First-principles data

Compound	Space group	Case	Theory	Calculated maximum gap around the Fermi energy [eV]	Calculated HOMO-LUMO energy gap ΔE<sub>HL</sub> [eV]
Mg<sub>2</sub>ZnO<sub>3</sub>	P-3m1	neutral Zn monovacancy, periodic cell with 24 atoms	DFT-LDA	3.171	0.000
Ge<sub>3</sub>N<sub>4</sub>	I-43d	neutral Cu in an interstitial position, periodic cell with 28 atoms	GGA-PBE	1.763	0.000
Si<sub>2</sub>GeN<sub>4</sub>	Imma	neutral Si monovacancy (6-fold site), periodic cell with 28 atoms	GGA-PBE	1.619	1.619
Ba<sub>2</sub>ZnN<sub>2</sub>	Immm	biaxially strained by -1% in the (100) plane	rSCAN	0.562	0.562
ordered MoS<sub>1.75</sub>Se<sub>0.25</sub>	P3m1	-	PBE+D3(BJ)	0.622	0.622
B<sub>2</sub>NAs	P-4m2	neutral As-on-N antisite defect, periodic cell with 32 atoms	HSE	0.998	0.998
In<sub>3</sub>P<sub>2</sub>As	P3m1	-	HSE	1.024	1.024
ordered WS<sub>1.5</sub>Se<sub>0.5</sub>	P3m1	-	HSE	1.406	1.406